First-principles data

SevenNet-0 (machine-learned potential) run on Ti3CN2 [P-3m1] finished: formation energy = -1.5 eV/atom
PBEsol run on zinc-blende ZnS [F-43m], iodine substitutional on sulfur, 1 in every 16 substituted finished: substitution energy = 2.5 eV